| compound | space group | case | functional | remark | energy of substitution [eV] |
|---|---|---|---|---|---|
| Cs₂PdI₂Br₄ | I4/mmm | Se replacing Br, 1 in 16 | r2SCAN | doubtful | 1.59 |
| CaMnFeSi₂ | I-4m2 | Al replacing Fe, 1 in 5 | PBEsol | - | 0.32 |
| CoAl₂S₄ | I4₁/amd | Hg replacing Al, 1 in 8 | optB88-vdW | not the ground state; doubtful: it includes the strain energy of another functional's geometry | 3.52 |
| SnGe4 | C2/m | Al substituting for Sn, 1 in 6 | rSCAN | doubtful: it includes the strain energy of another functional's geometry | -0.47 |
| La₂RuNi₃As₄ | C222 | Ga replacing As (site 2 of 3), 1 in 12 | HSE06 | doubtful: it includes the strain energy of another functional's geometry | 0.31 |
| KYRuH₆ | F-43m | Rb replacing K, 1 in 8 | optB86b-vdW | doubtful: it includes the strain energy of another functional's geometry | 0.86 |
| Mg₆CdZnO₈ | Cmmm | Cu replacing Mg (site 2 of 2), 1 in 12 | mBEEF | doubtful: it includes the strain energy of another functional's geometry | 4.80 |
| LaZnC | C2/m | Cu replacing Zn, 1 in 8 | r2SCAN+rVV10 | - | 0.39 |
| HfTa2Cr8Al | P3m1 | Nb substituting for Ta (next to 12 Cr, 3 Hf and 1 Ta), 1 in 6 | r2SCAN | - | 0.24 |
| TaNbMoP3 | Amm2 | Hf substituting for Nb, 1 in 5 | r2SCAN+rVV10 | - | -0.31 |
| 2H-TaSe₂ | - | Sn replacing Se, 1 in 16 | SevenNet-l3i5 (machine-learned potential) | doubtful: it includes the strain energy of another functional's geometry | 2.13 |
| beta-Ge3N4 | P63/m | Ir substituting for Ge, 1 in 18 | r2SCAN+rVV10 | doubtful: it includes the strain energy of another functional's geometry | 4.62 |